Ti4Hg2InC3 (R3m) by r2SCAN -> formation energy -0.7 eV per atom
BeGaAlGeN4 (Pc, monoclinic) by r2SCAN -> net magnetic moment 0.0 μB per atom
Ba3SrSn4O12 (Pmmm, orthorhombic) by r2SCANh -> net magnetic moment 0.0 μB per atom
Sr4Be4Ge19 (I-43m) by r2SCAN -> density 5.29 g/cm³, energy above competing phases 24 meV/atom, cohesive energy 3.79 eV/atom
N-diniobium pentoxide by HSE06 -> calculated band gap 3.0 eV [experiment: Nb2O5 (amorphous): band gap = 3.4 eV]
zinc diphosphide (Pna21, orthorhombic) by r2SCAN -> density 3.58 g/cm³, energy above competing phases -120 meV/atom, cohesive energy 3.08 eV/atom [experiment: ZnP2 (phase not stated): density = 3.51 g/cm³]
HgW7F48 (Pm, monoclinic) by r2SCAN+rVV10 -> density 5.27 g/cm³, energy above competing phases 21 meV/atom, cohesive energy 4.42 eV/atom
Pd2Ir3Te9 (Cmcm, orthorhombic) by r2SCAN -> volume 25 Å³ per atom